VFe2NiPt [P2/c], 2 + 2 superlattice
functional: PBEsol
remark: doubtful
average distance from Pt to its 12 nearest neighbors: 2.628 angstrom
average distance from Ni to its 12 nearest neighbors: 2.532 angstrom